Calculated properties

| compound | system | method | remark | avg. bond length (stretching bonds) [Å] |
|---|---|---|---|---|
| H/Si(100)-(2×1) at 1 ML coverage (one H on each dimerized Si) | band of the symmetric Hf-Cl stretch of Cl bonded to Hf (one mode per cell) at the reacting site after the step Si-H* + HfCl4 → Si-HfCl3* + HCl, 1.2 nm² supercell | DFT-PBEsol | the product may have lower forms | 2.298 |